Compound, Space group, Case, Theory, Computed bandgap energy [eV], measured
As2O2Te, I4/mmm, -, PBEsol, 0.00, -
SnS2O8, C2/m, at 1 GPa, HSE06, 4.85, -
magnesium silver aluminum selenide (MgAgAlSe3), Cm, -3% uniaxial strain along [010], GW (G0W0@HSE06), 2.37, -
iron nickel boride (FeNi7B4), Cmm2, +3% shear strain between [001] and [010], PBEsol, 0.00, -
RbZn2I5, C2, -, HISS+SOC, 4.15, -
Rb3Na3Cd6AsP5, P31m, -, MS0, 0.56, -
Hf3Si3N8, R3, +3% biaxial strain in the (0001) plane, HSE06@PBE, 3.96, -
SnGe4Te5, Cm, -, PBEsol, 0.31, -
Pt2CoAl3 intermetallic, P4/mmm, -, PBEsol, 0.00, -
Mn3Pt5 intermetallic, P2/m, -1% biaxial strain in the (001) plane, PBEsol+DMFT, 0.00, -
potassium silver fluoride (K2AgF3), P-3m1, -, HSE06, 4.09, -
magnesium zinc selenide (MgZnSe2), R3m, -, evGW@r²SCAN, 3.49, -
strontium hafnium titanium oxide (Sr3HfTiO7), I4mm, +2.25% biaxial strain in the (110) plane, WC, 1.77, -
TiIr2Ga intermetallic, Fm-3m, -, rSCAN, 0.00, -
Sn2CdTe3, C2/c, -, BEEF-vdW, 0.00, -
chalcopyrite CuAlSe2, I-42d, -, LDA, 0.87, "band gap = 2.7 eV (chalcopyrite, direct)"
lutetium gallium oxide (LuGaO3), Imma, -, HSE06, 5.31, -
barium cobalt nickel antimonide (Ba2CoNiSb2), P-6m2, -, r2SCAN, 0.00, -
C6H6N2O4Se, Cc, -, r²SCAN+D3(BJ), 2.93, -
calcium lead bromide (CaPb2Br6), R-3m, -, HSE06, 3.52, -
Ga2SnGeO7, Cm, -, r²SCANh, 3.62, -
potassium bismuth chloride (KBiCl6), R-3m, -, PBEsol, 0.35, -
PtAg2CuAl4 intermetallic, P3m1, -, r2SCAN, 0.00, -
As2Se3, Pnma, -, HSE06+D3(BJ), 1.26, As2Se3 (amorphous): optical gap = 1.8 eV (bulk glass)
Ti2W3 intermetallic, R-3m, -, PBEsol, 0.00, -
C4Te6, P21/c, -, PBEsol0, 1.57, -
magnesium lead tin telluride (MgPb2Sn2Te5), R3m, -, revTPSS, 0.45, -
lanthanum lutetium antimonide (La5LuSb6), C2/m, -, TM, 0.00, -
Sr2TaO4, I4/mmm, -, HSE06, 0.00, -
GaSeTe, P1, -, rMGGAC, 1.31, -
zirconium titanium platinum silicide (ZrTi2PtSi4), Pm, +1.6% biaxial strain in the (001) plane, PBEsol, 0.00, -
R-phase NiTi, P-3, +2% biaxial strain in the (0001) plane, PBEsol, 0.00, "unstrained NiTi (phase not stated): band gap = 0 eV (metallic, no gap)"